Simulation summary

| Crystal | Space group | Method | Result |
|---|---|---|---|
| Al3 Cu2 | P-3m1 | r2SCAN | density 4.75 g/cm³; energy above competing phases 30 meV/atom; cohesive energy 3.90 eV/atom; states at Fermi level 0.19 per eV per atom |
| LiFeCl4 | Pmn21 | PBE | net moment 0.00 μB per atom |
| MnPd2F6 | Aea2 | r²SCAN+U | largest atomic moment 4.18 μB; magnetisation 0.00 T; lead of parallel spins over the best other order -91 meV per magnetic atom |
| Ga1 Mg1 Sc1 | F-43m | r2SCAN | net moment 0.00 μB per atom |